DFT results

- AgHgSBr (space group Pmma): r2SCAN+rVV10 mean Bader basin volume (Ag) 21.8 Å³, mean Bader basin volume (Hg) 23.8 Å³, mean Bader basin volume (S) 24.7 Å³, mean Bader basin volume (Br) 33.8 Å³
- C<sub>20</sub>H<sub>20</sub>Cl<sub>2</sub>MnN<sub>4</sub>O<sub>2</sub> (space group P-1): r2SCAN+rVV10 electrons per atom (filled shells, N 2p) 3.3, band centre from the valence band top (filled shells, N 2p) -5.15 eV, electrons per atom (filled shells, H 1s) 0.6, band centre from the valence band top (filled shells, H 1s) -7.24 eV, electrons per atom (filled shells, Mn 3d) 5.2, band centre from the valence band top (filled shells, Mn 3d) -1.96 eV
- Ti<sub>2</sub>FeNiPt<sub>2</sub>Ga<sub>2</sub> (space group P-4m2): DFT-r2SCAN formation energy -0.67 eV/atom
- VBrCl<sub>3</sub> (space group P2<sub>1</sub>/m): r2SCAN+U+rVV10 magnetic moment 0.00 μB/atom
- TlMnNpS<sub>4</sub> (space group P2<sub>1</sub>/m): DFT-r2SCAN electrons per atom (filled shells, Tl 6s) 1.9, band centre from the Fermi level (filled shells, Tl 6s) -4.50 eV, electrons per atom (filled shells, Tl 6p) 0.8, electrons per atom (filled shells, Mn 3d) 5.3, band centre from the Fermi level (filled shells, Mn 3d) -3.15 eV, electrons per atom (filled shells, Np 6d) 2.2
- PdIn2Ga3 (space group P63/mmc): DFT-r2SCAN permittivity at 633 nm (ε1) -36, permittivity at 633 nm (ε2) 27
- LaNiN3 (space group C2/m): DFT-r2SCAN elastic constant (C46) -0.9 GPa
- Zr2Cr2Si2C (space group C2/m): DFT-r2SCAN formation energy -0.58 eV/atom
- Zr<sub>3</sub>BSe<sub>2</sub> (space group Fddd): DFT-r2SCAN nearest neighbours (Zr–B) 2.40 Å, nearest neighbours (Zr–Se) 2.68 Å
- Ca<sub>2</sub>Zn<sub>2</sub>Ge (space group C2/m): DFT-r2SCAN plasma frequency 3.00 eV, rms Fermi velocity 4.53 ×10⁵ m/s, resistivity times mean free path 26.1 ×10⁻¹⁶ Ω m², lowest plasma frequency 2.27 eV, highest plasma frequency 3.64 eV, resistivity times mean free path along best axis 18.4 ×10⁻¹⁶ Ω m²
- NaTl3Te2 (space group C2/m): r2SCAN+rVV10 electrons per atom (filled shells, Tl 6s) 1.8, band centre from the valence band top (filled shells, Tl 6s) -5.25 eV, electrons per atom (filled shells, Tl 6p) 1.2, electrons per atom (filled shells, Te 5s) 1.7, band centre from the valence band top (filled shells, Te 5s) -10.61 eV, electrons per atom (filled shells, Te 5p) 4.6
- K<sub>2</sub>MoCl<sub>2</sub>F<sub>4</sub> (space group C2/m): r2SCAN+U magnetic moment 0.22 μB/atom